DFT results

1. AlIY in P-3m1: vdW-DF2 V/N 32 Å3/atom
2. AsS3F in Pc: r²SCAN+D3(BJ) V/N 23 Å3/atom